Calculated properties

When CrFe14Ga (Cmmm, #65) is calculated with r²SCAN, the Ga 4p orbital occupancy per atom is 2.9 and the centre of gravity of the occupied Ga 4p states with respect to the Fermi energy is -3.99 eV.

We ran r²SCAN+rVV10 on C13H16N2O2 (Cc, #9) and found that its N 2p orbital occupancy per atom is 3.5 and its normalized first moment of the occupied N 2p projected density of states about the VBM is -4.93 eV.

When C10H9BrO3 (P2_1, #4) is calculated with r²SCAN+rVV10, the Br 4p orbital occupancy per atom is 5.0 and the normalized first moment of the occupied Br 4p projected density of states about the VBM is -2.40 eV.

When CoFeTi4S8 (P-1, #2) is calculated with r²SCAN, the S 3p orbital occupancy per atom is 4.7 and the centre of gravity of the occupied S 3p states with respect to the Fermi energy is -4.35 eV.